Simulation summary

VCoSi (Pnma), (001) surface plane, film thickness 10.1 Å by r2SCAN -> surface energy per unit area 3.2 J m-2
InGaP2 (Cm) by HSE06 -> V/N 23 Å³/atom
ScTe2 (Immm) by r2SCAN -> V/N 27 Å³/atom
Mo₃ScCo₈ (C2), two widely spaced dopants by HSE06 -> D(E) averaged from about 0.4 eV below to about 0.4 eV above EF 0.437 states/eV per atom, spin polarization around the Fermi energy 18.69 %, total spin magnetic moment of the cell 29.38 Bohr magnetons, largest single-site spin moment (m_max) 2.247 Bohr magnetons